First-principles data

Mg3CdSe4 (No. 215), neutral vacancy on the Cd sublattice (V_Cd), 32-atom supercell, referenced to the pure elements by SevenNet-l3i5 (machine-learned potential) → formation energy E_f 3.2 eV
Mg3Pd4In2 (No. 164), neutral vacancy on the In sublattice (V_In), 36-atom supercell, referenced to the pure elements by r2SCAN → formation energy E_f 2.3 eV
In6NP3As2 (Cm), neutral P vacancy (site 2 of 3), 36-atom cell, from the pure elements by PBEsol (remark: doubtful) → formation energy E_f 1.7 eV
SrScCuTe3 (No. 11), neutral vacancy on the Sr sublattice (V_Sr), 24-atom supercell, referenced to the pure elements by HSE06 (remark: doubtful: it includes the strain energy of another functional's geometry) → formation energy E_f 4.8 eV
NbRhPtZn (No. 119), neutral Zn-on-Pt antisite defect (Zn_Pt), 32-atom supercell, referenced to the pure elements by r2SCAN+SOC (remark: doubtful: it includes the strain energy of another functional's geometry) → formation energy E_f 1.6 eV
Y6In2CO (No. 225), neutral In-on-Y antisite defect (In_Y), 30-atom supercell, referenced to the pure elements by SevenNet-0 (machine-learned potential) → formation energy E_f 1.1 eV
NbMn8Ru3 (No. 156), neutral Nb-on-Mn antisite defect (Nb_Mn) (site 1 of 4), 36-atom supercell, referenced to the pure elements by r2SCAN+rVV10 → formation energy E_f 1.0 eV
Ru2RhNi2Al5 (No. 99), neutral vacancy on the Ru sublattice (V_Ru) (8-fold site), 40-atom supercell, referenced to the pure elements by rev-vdW-DF2 (remark: doubtful: it includes the strain energy of another functional's geometry) → formation energy E_f 1.2 eV
Tl2ZrSe3 (P21/m), neutral Zr vacancy, 24-atom cell, from the pure elements by r2SCAN → formation energy E_f 7.0 eV
TiBr2 (C2/m), neutral Ti interstitial, 36-atom cell, Ti-rich by LDA (remark: doubtful: it includes the strain energy of another functional's geometry) → formation energy E_f 2.6 eV
Mg2ScPd3 (P4/mmm), neutral Pd vacancy (next to 8 Mg and 6 Pd), 48-atom cell, from the pure elements by r2SCAN → formation energy E_f 1.5 eV
NiTeO4 (No. 74), neutral vacancy on the Ni sublattice (V_Ni), 24-atom supercell, referenced to the pure elements by r2SCAN+rVV10 (remark: not the ground state; doubtful: it includes the strain energy of another functional's geometry) → formation energy E_f 3.2 eV
LaTaN2O (No. 57), neutral vacancy on the La sublattice (V_La), 40-atom supercell, referenced to the pure elements by HSE06 (remark: doubtful: it includes the strain energy of another functional's geometry) → formation energy E_f 10.4 eV
Ca2MgZn3 (No. 166), neutral Ca-on-Mg antisite defect (Ca_Mg), 24-atom supercell, referenced to the pure elements by HSE06 (remark: doubtful: it includes the strain energy of another functional's geometry) → formation energy E_f 1.1 eV
BiAs3 (R-3m), neutral As vacancy, 32-atom cell, As-rich by HSE06 (remark: doubtful: it includes the strain energy of another functional's geometry) → formation energy E_f 1.0 eV
Sn3Ge3Si8 (No. 160), neutral vacancy on the Ge sublattice (V_Ge) (site 1 of 3), 42-atom supercell, referenced to the pure elements by PBEsol → formation energy E_f 3.2 eV